Calculated properties

optPBE-vdW run on Sn7Au6In2Sr4Ge (I-42m) (remark: doubtful: the cell and its end members may not have kept one structure) finished: ΔE_mix vs. P-4m2 Sr2InAu3Sn4 and P-4m2 Sr2InAu3Ge4 = 8.271 meV atom⁻¹